Calculated properties

Task: estimate the r2SCAN on HSE06 geometries result for vanadium (V, which isn't a vacancy) on Al's site in wurtzite AlN (P63mc) (charge 0, spin 1, about C3v symmetry).
Answer: combined contribution of all aluminum atoms to the net spin magnetisation 0.07 electrons, combined contribution of all nitrogen atoms to the net spin magnetisation 0.10 electrons and combined contribution of all vanadium atoms to the net spin magnetisation 1.82 electrons

Task: estimate the HSE06 result for Al on Y's site next to N on O's site in cubic Y2O3 (Ia-3) (charge +2, spin 1/2, on the Y site with 6 O at a mean 2.28 Å, about C1 symmetry).
Answer: combined contribution of all aluminum atoms to the net spin magnetisation 0.00 electrons, combined contribution of all nitrogen atoms to the net spin magnetisation 0.77 electrons, combined contribution of all oxygen atoms to the net spin magnetisation 0.23 electrons and combined contribution of all yttrium atoms to the net spin magnetisation 0.00 electrons